Crystal & Space group & Case & Functional & Remark & Result & observed \\
\hline
ordered AlAs₀.₅P₀.₅(0 1 0) surface & #26 & 13.6 Å film & DFT-PBEsol & - & ionization potential 5.37 eV & - \\
ordered AlTe₀.₂₅Se₀.₂₅S₀.₅ & #156 & Cl(S) defect (site 1 of 2), 1 in 8 & r²SCAN+rVV10 & doubtful & net spin moment of the cell 0.125 μB; largest spin moment on one atom 0.006 μB & - \\
TiGaAl & #109 & neutral v(Ti) defect (next to 6 Al, 4 Ga and 2 Ti), 24-atom cell & DFT-PBE & - & density of states within about 0.4 eV of the Fermi level 0.424 states/eV per atom & - \\
nickel monosilicide (NiSi) & #59 & Pt(Ni) defect, 1 in 16 & DFT (r2SCAN) & - & density of states within about 0.4 eV of the Fermi level 0.280 states/eV per atom & - \\
Ni₃In₂Bi₂(0 0 1) surface & #12 & 5.2 Å film & r²SCAN+SOC & doubtful: it includes the strain energy of another functional's geometry & surface energy 0.37 J/m² & - \\
titanium monosilicide (TiSi) & #65 & (0 1 0)-oriented surface, 8.4 Å film & r²SCAN+rVV10 & - & surface energy 1.43 J/m² & - \\
ZnCd₂Hg₃S₃Te₃ & #8 & - & PET-OMat-S (machine-learned potential) & - & formation energy -0.31 eV per atom & - \\
CoAg(101̄0) surface & #166 & 3.9 Å film & DFT-PBEsol & - & work function 4.68 eV & - \\
cubic tantalum carbide(1 1 0) surface & - & 7.9 Å film & DFT-PBE & - & density of states within about 0.2 eV of the Fermi level 0.477 states/eV per atom & - \\
bismuth oxyselenide (Bi₂O₂Se) & #139 & (1 0 0)-oriented surface, 7.7 Å film & DFT-PBEsol & - & ionization potential 4.90 eV & Bi2O2Se (I4/mmm): ionisation energy = 5.1 eV (n-type, valence band level) \\
4H-CdI2 & P63mc & sheet, 2 layers & PBE+D3(BJ) & - & mean distance to the nearest neighbour 3.003 Å; height between the outermost atoms 10.34 Å; mean spacing of the layers 6.864 Å & - \\
fcc lithium(1 1 0) surface & - & 10.7 Å film & DFT-PBE & doubtful: it includes the strain energy of another functional's geometry & surface energy 0.53 J/m² & - \\
wurtzite cadmium selenide(101̄0) surface & #186 & 14.9 Å film & HSE06@PBE & - & ionization potential 6.21 eV & CdSe (wurtzite, P63mc): ionisation energy = 6.62 eV (photothreshold) \\
La2ScInO6 & P21/c & - & r²SCAN+rVV10 & - & hole mass (harmonic mean over directions) 1.165 m_e & - \\
BaSrTiSnO₆ & #47 & - & rigid-ion Morse (force field) & doubtful: the cell and its end members may not have kept one structure & energy of mixing from Ba2TiSnO6 and Sr2TiSnO6 in the P4/mmm structure 1.850 meV/atom & - \\
ordered In₀.₂₅Al₀.₇₅N(0 1 0) surface & #8 & 6.4 Å film & HSE06@PBE & - & ionization potential 6.44 eV & - \\